Computed values

According to r2SCAN, Ag on Si's site next to interstitial H in diamond cubic Si in Fd-3m (net spin 2 μB at charge 0 and 1 μB at charge -1) (remark: the spin is unsure; such energies were too low in their lab check) has a classical (Franck-Condon) emission energy for radiative electron capture at charge 0 of 0.13 eV, an optical ionization energy (vertical) for electron detrapping from charge -1 of 0.34 eV, a photon energy of vertical emission on hole capture at charge -1, if radiative of 0.44 eV and a vertical photoionisation energy for hole release from charge state 0 of 0.64 eV.

According to HSE06, a nitrogen interstitial in 4H-SiC (total spin moment of 0 μB in the +1 charge state and 1 μB in the 0 charge state) (remark: such energies were too low in their lab check) has a classical (Franck-Condon) emission energy for radiative electron capture at charge +1 of 1.69 eV, an optical ionization energy (vertical) for electron detrapping from charge 0 of 2.62 eV, a photon energy of vertical emission on hole capture at charge 0, if radiative of 0.52 eV and a vertical photoionisation energy for hole release from charge state +1 of 1.45 eV.

At the HISS level, Re on Hf's site in monoclinic HfO2 in P21/c (net spin 3 μB at charge -2 and 2 μB at charge -3, in a metastable form at charge -3) (remark: one charge is never the lowest (negative U); the spin is unsure; the host also self-traps holes; such values missed their lab check) shows a photon energy of vertical emission on hole capture at charge -3, if radiative of 5.40 eV.

At the HISS level, interstitial C in α-Al2O3 in R-3c (net spin 0 μB at charge 0 and 1 μB at charge -1) (remark: a lower electronic state was found; such values missed their lab check) shows a classical (Franck-Condon) emission energy for radiative electron capture at charge 0 of 2.08 eV, an optical ionization energy (vertical) for electron detrapping from charge -1 of 5.76 eV, a photon energy of vertical emission on hole capture at charge -1, if radiative of 3.68 eV and a vertical photoionisation energy for hole release from charge state 0 of 7.36 eV.